DFT results

CsRb6Na5O12 (Pmm2) by WC (remark: doubtful: it includes the strain energy of another functional's geometry) => mixing energy relative to CsRbO2 and RbNaO2 in the Pmmn structure 19.51 meV/atom